Computed values

Compound; Space group; Functional; Energy of formation [eV/atom]; experiment
Na3Ti3Mo4Si4N16; Pm; r²SCAN; -1.07; -
yttrium rhodium silicide (YRh2Si2); I4/mmm; r²SCAN; -1.19; -
RbGdIn8Ga2Te12; C2; r2SCAN+rVV10; -0.53; -
Nb5As2Se2; C2/m; r²SCAN; -0.78; -
Mg3Cu2 intermetallic; P4/mbm; r²SCAN; -0.05; -
Ti2ReGa5 intermetallic; P4/mmm; r²SCAN; -0.32; -
barium copper zirconium oxide (Ba12Cu10Zr11O39); P-42m; r²SCAN; -2.90; -
gallium(III) oxide (Ga2O3); Pnma; r²SCAN; -2.09; Ga2O3 (C2/m): formation enthalpy -1089 kJ/mol (298.15 K)